GGA-PBEsol run on rhombohedral lithium nickelate finished: lattice constant a = 2.858 Å, lattice constant c = 13.99 Å, density = 4.916 g/cm³, mean distance to the nearest neighbour = 1.984 Å, shortest distance from Ni to its first shell of neighbours = 1.946 Å, longest distance from Ni to its first shell of neighbours = 1.946 Å; vs experimental value: a = 2.886, c = 14.214 Å (α-NaFeO2 type), density 4.8 g/cm³ (layered, theoretical (crystallographic) density)